Calculated properties

formula, space group, system, method, remark, calculated band gap [eV], experimental value
trigonal ordered Ge0.125Si0.875C, #156, -, GLLB-SC, -, 3.3, -
tetragonal BaZrO2Se, #123, -, DFT (LDA), -, 1.5, -
fluorite CdF2, -, "(111) biaxial strain, ε = +1.6%", GW (G₀W₀@LDA), -, 5.6, unstrained CdF2 (Fm-3m): band gap 8.0 eV (approximate value)
trigonal ordered AlTe0.25Se0.25S0.5, #156, "(0001) biaxial strain, ε = +0.5%", r2SCAN+D3(BJ), -, 1.0, -
rocksalt TlBr, -, -, HSE06@PBE, -, 2.5, "TlBr (cubic, Pm-3m): band gap 2.68 eV (298 K)"
kesterite Cu2ZnSnSe4, I-4, "+2% uniaxial strain along [110], other dimensions held", DFT (LDA), -, 0.0, unstrained Cu2ZnSnSe4 (I-4): band gap 1.04 eV
B1 MgO, -, -, GW (G₀W₀@PBEsol), -, 6.9, band gap 7.83 eV
monoclinic ZrO2, #14, -, PBE0, -, 6.0, "band gap 5.83 eV (monoclinic, direct)"
hexagonal Ti4AlN3, #194, "(0001) biaxial strain, ε = +2%", DFT-PBEsol, -, 0.0, "unstrained Ti4AlN3 (P63/mmc): band gap 0 eV (a metal, no gap)"
monoclinic CoP2O6, #15, -, DFT-PBE, doubtful, 0.4, -
rhombohedral ordered Cs0.5Li0.5NbS3, #155, -, PBE0@PBE, doubtful: the gap is so narrow that the bands may be crossed or inverted, 0.0, -
SrMnCO2, Pmmm, +1% uniaxial strain along [100], DFT-PBEsol, -, 0.0, -